First-principles data

Si₀.₆₈₇₅Ge₀.₁₈₇₅Sn₀.₁₂₅/Si₀.₁₈₇₅Ge₀.₈₁₂₅ heterojunction on Ge(110)
functional: HSE06 + spin-orbit coupling
CBO (Si₀.₁₈₇₅Ge₀.₈₁₂₅ − Si₀.₆₈₇₅Ge₀.₁₈₇₅Sn₀.₁₂₅): 0.185 eV
VBO (Si₀.₆₈₇₅Ge₀.₁₈₇₅Sn₀.₁₂₅ − Si₀.₁₈₇₅Ge₀.₈₁₂₅): -0.208 eV
theoretical Eg(Si₀.₆₈₇₅Ge₀.₁₈₇₅Sn₀.₁₂₅): 0.827 eV
theoretical Eg(Si₀.₁₈₇₅Ge₀.₈₁₂₅): 0.804 eV

Ge/ZnS₀.₃₇₅Se₀.₆₂₅ heterojunction on GaAs(110)
functional: HSE06 + spin-orbit coupling
remark: this method failed a lab check: barrier for electrons
CBO (ZnS₀.₃₇₅Se₀.₆₂₅ − Ge): 0.00576 eV

β-Ga2O3/β-Al0.75In0.5Ga0.75O3 on β-In0.25Ga1.75O3(010)
functional: a dielectric-dependent hybrid + spin-orbit coupling
CBO (β-Al₀.₇₅In₀.₅Ga₀.₇₅O₃ − β-Ga₂O₃): 0.0699 eV
theoretical Eg(β-Ga₂O₃): 4.86 eV
theoretical Eg(β-Al₀.₇₅In₀.₅Ga₀.₇₅O₃): 4.94 eV

Sr₀.₅Ca₀.₅TiO₃/Ba₀.₅Pb₀.₅Zr₀.₂₅Ti₀.₇₅O₃ heterojunction on SrTiO₃(001)
functional: a dielectric-dependent hybrid + spin-orbit coupling
remark: this method failed a lab check: barrier for electrons
CBO (Ba₀.₅Pb₀.₅Zr₀.₂₅Ti₀.₇₅O₃ − Sr₀.₅Ca₀.₅TiO₃): -0.310 eV